Simulation summary

According to LDA, Hf1 N6 Ti2 V3 (space group C2/m) (ε_[001] = -1%, uniaxial) has a density of states N(E) averaged over approximately EF ± 0.4 eV of 0.568 states/eV per atom.
At the GGA-PBEsol level, Co1 Mn2 Ni1 (space group Pmmm) (-0.5% biaxial strain parallel to (001)) shows a density of states N(E) averaged over approximately EF ± 0.4 eV of 1.264 states/eV per atom, a largest single-site spin moment (m_max) of 2.109 μ_B, a strain energy of 0.747 meV atom⁻¹ and an average of the two in-plane principal stresses (tension taken as positive) of -2.378 GPa.
According to r2SCAN+rVV10, Fe1 Ge1 Ta1 (space group P-62m) (ISPIN = 1) has a density of states N(E) averaged over approximately EF ± 0.4 eV of 0.680 states/eV per atom and a ΔE relative to the FM-initialized calculation of 320.6 meV per Fe atom.
At the revPBE level, Hf1 Nb3 O8 (space group Cm) (remark: doubtful) shows a density of states N(E) averaged over approximately EF ± 0.4 eV of 0.392 states/eV per atom.
At the GGA-PBEsol level, Be12 Co1 (space group I4/mmm) (-1% biaxial strain parallel to (001)) shows a density of states N(E) averaged over approximately EF ± 0.4 eV of 0.165 states/eV per atom, a strain energy of 1.912 meV atom⁻¹ and an average of the two in-plane principal stresses (tension taken as positive) of -3.802 GPa.
According to r²SCAN, S5 Se3 Sn2 Ti2 (space group Pm) (in the unit cell of Zr2Sn2S5Se3) has a density of states N(E) averaged over approximately EF ± 0.4 eV of 0.216 states/eV per atom.
At the LDA level, I1 P1 Sb2 (space group P3m1) (at p = 4.5 GPa) shows a density of states N(E) averaged over approximately EF ± 0.4 eV of 0.397 states/eV per atom.
At the AM05 level, Hf1 N6 Ti5 (space group C2/m) shows a density of states N(E) averaged over approximately EF ± 0.4 eV of 0.392 states/eV per atom.
According to GGA-PBEsol, Ge4 Mo1 V1 (space group P21/m) (ε_[100] = -3%, uniaxial) has a density of states N(E) averaged over approximately EF ± 0.4 eV of 0.436 states/eV per atom, a strain energy of 10.12 meV atom⁻¹ and a uniaxial stress (tension positive) of -7.029 GPa.
According to GGA-PBEsol, Hf1 O8 Ti2 W1 (space group C222) (+3% biaxial strain in (001), no Poisson relaxation) has a density of states N(E) averaged over approximately EF ± 0.4 eV of 0.496 states/eV per atom, a spin polarisation in the vicinity of the Fermi level of 58.21 %, a largest single-site spin moment (m_max) of 0.556 μ_B and an average of the two in-plane principal stresses (tension taken as positive) of 9.963 GPa.
According to GGA-PBEsol, Al2 Au2 Hf1 Zr1 (space group P-62m) has a density of states N(E) averaged over approximately EF ± 0.4 eV of 0.451 states/eV per atom.
According to GGA-PBE, Cr2 Mo1 O9 (space group Cmmm) has a density of states N(E) averaged over approximately EF ± 0.4 eV of 0.370 states/eV per atom.
According to PBE+SOC, Sn (space group Pm-3m) has a density of states N(E) averaged over approximately EF ± 0.4 eV of 0.561 states/eV per atom.
At the GGA-PBE level, Hf1 Mn2 O9 Sr3 (space group P4/mmm) (remark: not the ground state; doubtful) shows a density of states N(E) averaged over approximately EF ± 0.4 eV of 0.203 states/eV per atom and a spin polarisation in the vicinity of the Fermi level of 70.25 %.
At the r²SCAN level, Mo1 O8 Ta2 V1 (space group Cm) (+1% biaxial strain in (001), no Poisson relaxation) shows a density of states N(E) averaged over approximately EF ± 0.4 eV of 0.199 states/eV per atom, a spin polarisation in the vicinity of the Fermi level of -2.54 % and a largest single-site spin moment (m_max) of 1.665 μ_B.
At the GGA-PBEsol level, C3 Ta2 Zr1 (space group C2/m) (ordered C2/m structure) shows a density of states N(E) averaged over approximately EF ± 0.4 eV of 0.290 states/eV per atom.